First-principles data

With PW91+SOC, we obtain for Si₃GeSn₂ in Imm2 (+3% uniaxial strain parallel to [010]) a near-Fermi-level density of states (DOS, window half-width ≈ 0.2 eV) of 0.131 states/eV per atom.